Calculated properties

amorphous Si3N4 with 4.3 NH2 and 4.3 NH per 100 Å² of surface, reaction [C5H7O2]* + WCl5 → Cl* + [C5H7O2]WCl4 at a full inhibitor layer of acetylacetone (enol) (bound by Hacac + NH2* → C5H7O2* + NH3; 3.4 per nm²), 1.16 nm² supercell | HSE06-D3(BJ)//r2SCAN+rVV10 (remark: not checked against measurements; its edge-sharing tetrahedra may be unusually reactive; one patch of a glass that a learned potential made; the slab has a lower form) | reaction energy (from the separated reactants to the adsorbed products): 0.13 eV | reaction energy (from the separated reactants to the separated products): -0.85 eV
reaction Rh(MeCp)* → Rh(cyclo[C(CH2)CHCHCHCH])* + H* on Rh(111) | RPBE//rev-vdW-DF2 (remark: this method puts whole depositions too far uphill) | reaction energy (each species adsorbed separately): 0.61 eV
step in which adsorbed CH3NC(CH3)NCH and adsorbed O react to give adsorbed CH3NC(CH3)NC and adsorbed OH on Ru(10-15) | optB88-vdW//rev-vdW-DF2 (remark: not checked against measurements) | reaction energy (each species adsorbed separately): -0.04 eV
the reaction cyclo[CH(O)CHCHCHCHCH]* → cyclo[CCHCHCH(O)CHCH]* + H* on Mo(110) | rev-vdW-DF2 (remark: not checked against measurements) | reaction energy (each species adsorbed separately): 0.07 eV
reaction Si2H6* → 2 SiH3* on Si-terminated CoSi2(111) precovered with 1.8 PF3 per nm², surface cell area 1.12 nm² | r2SCAN+rVV10//rev-vdW-DF2 (remark: not checked against measurements) | reaction energy (each species adsorbed separately): -1.73 eV
Si(001)-(2×1)-H surface, reaction H* + H* → H2(g) (recombinative desorption) with one atom from each of two neighbouring top atoms that aren't dimerised (SiH-H and SiH-H), 2.36 nm² surface cell | HSE06-D3(BJ)//r2SCAN+rVV10 (remark: not checked against measurements) | reaction energy (to the separated products): 0.22 eV | reaction energy (to the adsorbed products, before desorption): 0.17 eV | desorption energy of the gaseous product: 0.06 eV
bare W(110), reaction [S]* + Ta(NMe2)5 → NMe2* + [S]Ta(NMe2)4* (Ta(NMe2)5 = pentakis(dimethylamido)tantalum) at a full inhibitor layer of butanethiol (bound by BuSH → C4H9* + S* + ½ H2; 2.7 per nm²), less one molecule per cell,, 1.48 nm² cell | rev-vdW-DF2//r2SCAN+rVV10 (remark: not checked against measurements; the separated products may be too high) | reaction energy (from the separated reactants to the separated products): 2.60 eV
SiCl_ads + H_ads -> HCl_ads + Si_ads on NiSi2(111) (Si-terminated) | RPBE//rev-vdW-DF2 (remark: not checked against measurements) | reaction energy (each species adsorbed separately): 0.69 eV
clean AlN(11-20) surface, reaction Ge (adatom) + Al (top layer) → Ge (top layer) + Al (adatom) (an adatom's exchange into the top layer), 1.07 nm² surface cell | RPBE//r2SCAN+rVV10 (remark: not checked against measurements) | reaction energy: 1.15 eV
amorphous HfO2 with 6.7 OH per 100 Å² of surface, reaction Hf(NMe2)4 → HfC8H24N4(H)* (in which the surface's O-H bond parts, with what it took from the surface in brackets; Hf(NMe2)4 = tetrakis(dimethylamido)hafnium) at a full inhibitor layer of 1,2,4-triazole (bound by triazole + OH* → C2H2N3* + H2O; 4.2 per nm²), less one molecule per cell,, 1.19 nm² supercell | ωB97M-V//r2SCAN+rVV10 (remark: not checked against measurements; one patch of a glass that a learned potential made; other bonds change too) | reaction energy (from the separated reactants to the adsorbed products): -2.06 eV
Cp(ads) → cyclo[CCHCHCHCH](ads) + H(ads) on Al3Sc(111) (Al/Sc termination) | rev-vdW-DF2 (remark: not checked against measurements) | reaction energy (each species adsorbed separately): 0.12 eV
methylated amorphous SiO2 with 2.8 × 10¹⁴ Si-CH3/cm² and 1.4 × 10¹⁴ OH/cm² (SiOCH model), reaction PH3 → PH2* + H* (with the H going to the surface's O, opening one of the surface's Si-O bonds), 1.45 nm² supercell | HSE06-D3(BJ)//r2SCAN+rVV10 (remark: not checked against measurements; one patch of a glass that a learned potential made; the slab may have a lower form) | reaction energy (from the separated reactants to the adsorbed products): 1.26 eV
bare TiN(100), reaction CHO2* → H* + CO2 at a full inhibitor layer of HCOOH (bound by HCOOH → CHO2* + ½ H2; 5.6 per nm²), 1.78 nm² cell | rev-vdW-DF2//r2SCAN+rVV10 (remark: r2SCAN+rVV10 missed its lab check on layers' densities and losses) | reaction energy (to the adsorbed products): 2.05 eV | reaction energy (to the separated products): 2.70 eV | desorption energy of the gaseous product: 0.65 eV
the reaction Cu(C2H5)* → Cu(C2H4)* + H* on Cu(111) | optB88-vdW//rev-vdW-DF2 (remark: this method puts whole depositions too far uphill) | reaction energy (each species adsorbed separately): -0.09 eV
the reaction SiCl3N(CH3)2* → N(CH3)2* + SiCl3* on Si-terminated Mo5Si3(110) | r2SCAN+rVV10//rev-vdW-DF2 (remark: not checked against measurements) | reaction energy (each species adsorbed separately): -1.23 eV
reaction Rh(CH3C(O)CHC(CH2)O)* → Rh* + CH3C(O)CHC(CH2)O* on Si-terminated MnP-type RhSi(011) (axes b < a < c) | RPBE//rev-vdW-DF2 (remark: this method puts whole depositions too far uphill) | reaction energy (each species adsorbed separately): 0.26 eV
Br-terminated Ge(100)-(2×1) (one Br per dimer atom), etch step (*Ge)GeBr3 → *GeBr + GeBr2(g) (GeBr2 leaving; once the site has reacted with 2 Br2), 1.28 nm² surface cell | r2SCAN+rVV10 (remark: this method missed its lab check on desorption; includes the strain of a crowded layer; may include the relief of strain in an etched pit; other bonds change too) | reaction energy (to the separated products): -0.21 eV | desorption energy of the gaseous product: 0.38 eV
amorphous Al2O3 with 7.2 OH per 100 Å² of surface, reaction O-[C4H12NSi]* + Hf(NMe2)4 → O-Hf(NMe2)3* + [C4H12NSi]NMe2 (Hf(NMe2)4 = tetrakis(dimethylamido)hafnium) at a full inhibitor layer of bis(dimethylamino)dimethylsilane (bound by SiMe2(NMe2)2 + H* → SiC4H12N* + C2H7N; 1.8 per nm²), 1.11 nm² supercell | ωB97M-V//r2SCAN+rVV10 (remark: not checked against measurements; one patch of a glass that a learned potential made; the slab has a lower form) | reaction energy (from the separated reactants to the adsorbed products): 0.31 eV | reaction energy (from the separated reactants to the separated products): -0.38 eV
the reaction SiH2Br2* → SiHBr2* + H* on Si-terminated tetragonal WSi2(112) | rev-vdW-DF2 (remark: not checked against measurements) | reaction energy (each species adsorbed separately): -1.29 eV
elementary step NH3* + * → NH2* + H* on Ir(211) | rev-vdW-DF2 (remark: not checked against measurements) | reaction energy (each species adsorbed separately): -0.61 eV
reaction Ru(tmm)(CO)* → Ru(CO)* + tmm* on Ru/Si-terminated CsCl-type RuSi(110), tmm: trimethylenemethane | RPBE//rev-vdW-DF2 (remark: this method puts whole depositions too far uphill) | reaction energy (each species adsorbed separately): 0.78 eV
the reaction Al(CH3)2ClF* → Al(CH3)2Cl* + F* on Al-terminated RuAl(100) | optB88-vdW//rev-vdW-DF2 (remark: this method puts whole depositions too far uphill) | reaction energy (each species adsorbed separately): 0.30 eV
otherwise H-covered Si(001)-2×1, reaction BCl3(g) → BCl2* + Cl* (dissociative adsorption; BCl2 goes to the Ge atom and Cl to the Si atom) at neighbouring atoms of two dimers in one row (bare Si and bare Ge), 2.36 nm² cell | HSE06-D3(BJ)//r2SCAN+rVV10 (remark: not checked against measurements) | reaction energy (from the separated reactants to the product): -2.44 eV
the reaction Mo(N(CH3)2)2(NH3)* → Mo(N(CH3)2)2* + NH3* on Mo/N-terminated β-Mo2N(001) | optB88-vdW//rev-vdW-DF2 (remark: this method puts whole depositions too far uphill; the program warned about an electronic state) | reaction energy (each species adsorbed separately): -0.12 eV